Simulation summary

According to RPBE//rev-vdW-DF2, the reaction Mo(N(CH3)2)4(g) + 4 HI(g) → Mo(s) + 2 CH3NCH2(g) + 4 CH3I(g) + 2 NH3(g) (remark: this method missed its lab check, putting depositions too far uphill) has a ZPE-uncorrected reaction energy (electronic energies only) of -1.36 eV, a reaction free energy at 200 °C with each gas at 1 bar of -3.65 eV, a reaction free energy at 300 °C with each gas at 1 bar of -4.15 eV and a reaction free energy at 400 °C with each gas at 1 bar of -4.64 eV.
At the RPBE//rev-vdW-DF2 level, the reaction Ru(EtCp)2(g) + 4 chd(g) → Ru(s) + 19/3 C6H6(g) + 6 H2(g) (chd: 1,3-cyclohexadiene) (remark: this method missed its lab check, putting depositions too far uphill) shows a ZPE-uncorrected reaction energy (electronic energies only) of -0.71 eV, a reaction free energy at 200 °C with each gas at 1 bar of -6.19 eV, a reaction free energy at 300 °C with each gas at 1 bar of -7.07 eV and a reaction free energy at 400 °C with each gas at 1 bar of -7.97 eV.
According to rev-vdW-DF2, the reaction 1/2 [NiCl2]2(g) + 6 SiH3Cl(g) → NiSi2(s) + 4 SiCl2(g) + 9 H2(g) (remark: this method missed its lab check, putting depositions too far uphill) has a ZPE-uncorrected reaction energy (electronic energies only) of 1.42 eV, a reaction free energy at 200 °C with each gas at 1 bar of -2.58 eV, a reaction free energy at 300 °C with each gas at 1 bar of -3.31 eV and a reaction free energy at 400 °C with each gas at 1 bar of -4.06 eV.
According to RPBE//rev-vdW-DF2, the reaction Rh(CH2CHCHCH2)Cp(g) + 1/4 CH3CH2OH(g) → Rh(s) + CpH(g) + CH2CHCHCH2(g) + 1/4 CH2CO(g) (remark: this method missed its lab check, putting depositions too far uphill) has a ZPE-uncorrected reaction energy (electronic energies only) of 0.30 eV, a reaction free energy at 200 °C with each gas at 1 bar of -0.66 eV, a reaction free energy at 300 °C with each gas at 1 bar of -0.85 eV and a reaction free energy at 400 °C with each gas at 1 bar of -1.03 eV.
According to optB88-vdW//rev-vdW-DF2, the reaction Co(CO)4(g) + 2 SiH4(g) → CoSi2(s) + 4 CO(g) + 4 H2(g) (remark: this method missed its lab check, putting depositions too far uphill) has a ZPE-uncorrected reaction energy (electronic energies only) of 0.84 eV, a reaction free energy at 200 °C with each gas at 1 bar of -2.25 eV, a reaction free energy at 300 °C with each gas at 1 bar of -2.83 eV and a reaction free energy at 400 °C with each gas at 1 bar of -3.42 eV.
According to RPBE//rev-vdW-DF2, the reaction Ir(CH2CHCHCH2)Cp(g) + 18 HCOOH(g) → Ir(s) + 27 CO(g) + 29/2 H2(g) + 9 H2O(g) (remark: this method missed its lab check, putting depositions too far uphill) has a ZPE-uncorrected reaction energy (electronic energies only) of 22.73 eV, a reaction free energy at 200 °C with each gas at 1 bar of -3.04 eV, a reaction free energy at 300 °C with each gas at 1 bar of -7.48 eV and a reaction free energy at 400 °C with each gas at 1 bar of -11.94 eV.
According to RPBE//rev-vdW-DF2, the reaction 2 Al(CH3CH(CH2)CH3)3(g) + NiCp(NO)(g) → NiAl(s) + AlCp(g) + 6 CH3C(CH2)CH3(g) + 3 H2(g) + NO(g) (remark: this method missed its lab check, putting depositions too far uphill) has a ZPE-uncorrected reaction energy (electronic energies only) of 3.20 eV, a reaction free energy at 200 °C with each gas at 1 bar of -3.38 eV, a reaction free energy at 300 °C with each gas at 1 bar of -4.56 eV and a reaction free energy at 400 °C with each gas at 1 bar of -5.74 eV.
According to RPBE//rev-vdW-DF2, the net ALD reaction TiI4(g) + 4 SiH2Cl2(g) → TiSi2(s) + 4 HI(g) + 4 HCl(g) + 2 SiCl2(g) (remark: this method missed its lab check, putting depositions too far uphill) has a ZPE-uncorrected reaction energy (electronic energies only) of 8.33 eV, a reaction free energy at 200 °C with each gas at 1 bar of 4.88 eV, a reaction free energy at 300 °C with each gas at 1 bar of 4.23 eV and a reaction free energy at 400 °C with each gas at 1 bar of 3.59 eV.
According to r²SCAN+rVV10//rev-vdW-DF2, the reaction RhH(PF3)4(g) + SiHCl3(g) + 1/2 H2(g) → RhSi(s) + 4 PF3(g) + 3 HCl(g) (remark: this method missed its lab check, putting depositions too far uphill) has a ZPE-uncorrected reaction energy (electronic energies only) of 3.44 eV, a reaction free energy at 200 °C with each gas at 1 bar of -0.03 eV, a reaction free energy at 300 °C with each gas at 1 bar of -0.69 eV and a reaction free energy at 400 °C with each gas at 1 bar of -1.35 eV.
According to r²SCAN+rVV10//rev-vdW-DF2, the reaction MoH2Cp2(g) + 2 SiHCl3(g) + 2 H2(g) → MoSi2(s) + 2 CpH(g) + 6 HCl(g) (remark: this method missed its lab check, putting depositions too far uphill) has a ZPE-uncorrected reaction energy (electronic energies only) of 3.58 eV, a reaction free energy at 200 °C with each gas at 1 bar of 1.50 eV, a reaction free energy at 300 °C with each gas at 1 bar of 1.06 eV and a reaction free energy at 400 °C with each gas at 1 bar of 0.63 eV.
At the RPBE//rev-vdW-DF2 level, the reaction Al(CH3CH(CH2)CH3)3(g) + Co(EtCp)2(g) → CoAl(s) + 2 cyclo[C(CHCH3)CHCHCHCH](g) + CH3CH(CH3)CH3(g) + 2 CH3C(CH2)CH3(g) + 3/2 H2(g) (remark: this method missed its lab check, putting depositions too far uphill) shows a ZPE-uncorrected reaction energy (electronic energies only) of 0.46 eV, a reaction free energy at 200 °C with each gas at 1 bar of -3.22 eV, a reaction free energy at 300 °C with each gas at 1 bar of -3.89 eV and a reaction free energy at 400 °C with each gas at 1 bar of -4.55 eV.
At the r²SCAN+rVV10//rev-vdW-DF2 level, the reaction 2 [IrCl3]2(g) + 18 SiH2I2(g) → Ir4Si5(s) + 9 SiI4(g) + 4 SiHCl3(g) + 16 H2(g) (remark: this method missed its lab check, putting depositions too far uphill) shows a ZPE-uncorrected reaction energy (electronic energies only) of -24.97 eV, a reaction free energy at 200 °C with each gas at 1 bar of -28.22 eV, a reaction free energy at 300 °C with each gas at 1 bar of -28.79 eV and a reaction free energy at 400 °C with each gas at 1 bar of -29.40 eV.